Simulation summary

MnW3B8 (space group Pm) | r²SCAN | computed band gap: 0.00 eV
Hg2Zn3S4Se (space group I-4m2), (100) surface, 7.9 Å film | HISS+SOC | computed band gap: 2.56 eV
SrY2F8(001) surface (space group C2), 15.4-Å-thick slab | HSE12 | computed band gap: 8.98 eV
MgZn5O6 (space group C2/m), (100) surface, 6.4 Å film | HSE | computed band gap: 2.53 eV
Co2P2O7 (space group P21/c), (010) surface, 14.5 Å film | HISS (remark: not the ground state) | computed band gap: 5.99 eV
Ba4Zn2N2SbAs (space group Pm) | HSE | computed band gap: 1.07 eV
MnFeS2 (space group P-4m2) | DFT-LDA | computed band gap: 0.00 eV
TiHg(110) surface (space group P4/mmm), 12.7-Å-thick slab | HSE | computed band gap: 0.00 eV
CdZnSeTe(010) surface (space group Cc), 17.2-Å-thick slab | HISS | computed band gap: 2.44 eV
CoNi3(100) surface (space group Imm2), 4.9-Å-thick slab | HSE | computed band gap: 0.00 eV
SrAuZnSi2 (space group I-4m2), (100) surface, 6.4 Å film | rev-vdW-DF2 | computed band gap: 0.00 eV
CaCoF4(001) surface (space group I41/a), 5.5-Å-thick slab | r2SCAN+rVV10 | computed band gap: 2.28 eV
Zr3GeO(100) surface (space group Cmcm), 5.3-Å-thick slab | r²SCAN | computed band gap: 0.00 eV
MnIrCoAl(110) surface (space group F-43m), 8.3-Å-thick slab | HSE | computed band gap: 0.00 eV
Ba2CuO3 (space group Immm) | r2SCAN-L | computed band gap: 0.00 eV
CaInAs(100) surface (space group P4/nmm), 12.5-Å-thick slab | DFT-LDA | computed band gap: 0.00 eV
TiNb2Ge6(001) surface (space group C222), 6.8-Å-thick slab | HISS | computed band gap: 0.00 eV
InGaAl4Sb2As4 (space group Cm) | M06 | computed band gap: 1.64 eV
Pd2AuBi (space group Fm-3m) | SCAN+rVV10 | computed band gap: 0.00 eV
MgBeCd2Te4(010) surface (space group Cm), 11.0-Å-thick slab | HSE | computed band gap: 2.60 eV
1T-HfS2 (space group P-3m1) | HSE06+D3(BJ) | computed band gap: 1.86 eV [measured: band gap = 1.96 eV (n-type)]
Ba2CuZn (space group Amm2), (110) surface, 9.8 Å film | DFT-LDA | computed band gap: 0.00 eV
LaTlI (space group P-3m1), 2D sheet, 2-layer slab | HSE06+D3 | computed band gap: 0.60 eV
NbRuRhAl, (110)-oriented film, thickness ≈ 8 Å | r²SCAN | computed band gap: 0.00 eV